First-principles data

| formula | system | method | remark | heat of reaction at 298 K (ΔH) [eV] |
|---|---|---|---|---|
| reaction Ir(hfac)(CO)2(g) + 15/2 N2O(g) → Ir(s) + 5/2 CF2O(g) + 9/2 CO2(g) + 15/2 N2(g) + HF(g) | hfac: hexafluoroacetylacetonate | ωB97M(2) with measured sublimation enthalpies | the same calculation in ωB97M-V missed its lab check | -23.17 |
| reaction Cu(hfac)2(g) + 16 O3(g) + 5 H2(g) → Cu(s) + 10 CO2(g) + 16 O2(g) + 12 HF(g) | hfac: hexafluoroacetylacetonate | ωB97M(2) with measured sublimation enthalpies | the same calculation in ωB97M-V missed its lab check | -71.20 |